| formula | symmetry | theory | result |
|---|---|---|---|
| monoclinic Ti$_6$LiZn$_2$Sn$_3$ | C2/m, #12 | PBEsol | mean interatomic distance between zinc and its 12 nearest neighbouring atoms 2.870 Å; mean interatomic distance between lithium and its 12 nearest neighbouring atoms 2.871 Å |
| monoclinic Y$_3$Zn$_2$CdIn$_6$ | C2/m, #12 | r2SCAN | mean interatomic distance between zinc and its 12 nearest neighbouring atoms 3.181 Å; mean interatomic distance between cadmium and its 12 nearest neighbouring atoms 3.202 Å |
| monoclinic Y$_3$ZnCd$_2$In$_6$ | C2/m, #12 | r2SCAN | mean interatomic distance between zinc and its 12 nearest neighbouring atoms 3.196 Å; mean interatomic distance between cadmium and its 12 nearest neighbouring atoms 3.220 Å |